Calculated properties

Calculations on a S(F) center in Rb₂NaTiF₆ [Fm3̄m] (sublattice concentration 1/24) with PBEsol yield a density of states N(E) averaged over approximately E_F ± 0.4 eV of 0.410 states/eV per atom, an electron spin polarization in an energy window around E_F of 79.69 %, a cell spin magnetic moment of 3 Bohr magnetons and a largest atomic spin magnetic moment of 0.721 Bohr magnetons.
Calculations on a neutral Ag-on-Sb antisite (site 3 of 3) in Sr2PdAg3Sb4 [P-4m2] (40-atom cell) with PBEsol yield a density of states N(E) averaged over approximately E_F ± 0.4 eV of 0.360 states/eV per atom.